RPBE ΔSCF on r2SCAN+rVV10 geometries run on Pd(111) (clean surface), surface Pd atom (bonded to H and 9 Pd, and to Si of the adsorbate; 0.1 Å above the adsorbate-free surface's top heavy atom; one of 3 alike) beside reacted SiH3(NiPr2) (split into C6H14NSi (on Pd) and 3 × H (on Pd)), adsorption density 0.95 nm⁻² (remark: its lab check passed, but had no case like this; other products may be lower) finished: Pd 3d5/2 BE (vs. E_F, one-point calibration to experiment) = 335.97 eV, Pd 3d5/2 CLS relative to the substrate component = 0.88 eV